monoclinic AlInSi2S6 in #8, +2.4% axial strain in the [100] direction / MACE-MPA-0+D3(BJ) (machine-learned potential) / E(ε) − E(0) 1.263 meV/atom / axial stress under uniaxial loading (tensile positive) 0.715 GPa
monoclinic BiSbSTe2 in #8, +2% axial strain in the [010] direction / PET-OMAD-S+D3(BJ) (machine-learned potential) / E(ε) − E(0) 1.469 meV/atom / axial stress under uniaxial loading (tensile positive) 0.833 GPa
trigonal AlSiP in #156, under biaxial strain of -1.5% in the (0001) plane / PBEsol+D3(BJ) / E(ε) − E(0) 5.771 meV/atom / direction-averaged in-plane stress σip (positive for tension) -3.098 GPa
monoclinic WMo2S2Se4 in #8, +2.4% axial strain in the [010] direction / rVV10 / E(ε) − E(0) 5.601 meV/atom / axial stress under uniaxial loading (tensile positive) 3.570 GPa